Computed values

Within r²SCAN (CP2K, on a learned potential's structure), a Σ9(114) tungsten grain boundary with silicon in interstice 1 and carbon in interstice 3 is found to have a specific resistance of 1.641 fΩ m².